First-principles data

Task: estimate the PBEsol result for the point defect V_Ge (q = 0) (site 6 of 6) in SnGe6C [P3m1, no. 156] (32 atoms per supercell, pure elements as reference).
Answer: energy of formation 1.9 eV

Task: estimate the MACE-MPA-0 (machine-learned potential) result for the point defect H_i (q = 0) in potassium hexachlorotungstate(IV) [Fm-3m, no. 225] (36 atoms per supercell, pure elements as reference).
Answer: energy of formation 2.3 eV